DFT results

Within mBJ, CaAgSeCl (R-3m) (+3% biaxial strain in the (0001) plane) is found to have a calculated band gap of 2.77 eV. Ga2Al3As5 (Imm2) was studied in LDA, where its calculated band gap equals 1.29 eV. Measurements on HgTe (zincblende, F-43m) at ambient pressure find a band gap of 0.0 eV (298 K, zero-gap, direct). Within AM05, HgTe (F-43m) (at 2 GPa) is found to have a calculated band gap of 0.00 eV. MnPd<sub>2</sub>In (Fm-3m) (+0.75% isotropic strain within the (001) plane) was studied in GGA-PBEsol, where its calculated band gap equals 0.00 eV. Within rev-vdW-DF2, NbWSSe<sub>3</sub> (P3m1) (under an applied pressure of 8 GPa) is found to have a calculated band gap of 0.00 eV. Within LDA, SnTeSe (P1) is found to have a calculated band gap of 0.00 eV. MoNb<sub>3</sub>C<sub>2</sub>N<sub>2</sub> (P3m1) was studied in optB86b-vdW, where its calculated band gap equals 0.00 eV. In the lab, LaBr3 (P63/m) shows a band gap of 5.3 eV. Within vdW-DF3-opt2, lanthanum bromide (Cmcm) is found to have a calculated band gap of 2.73 eV.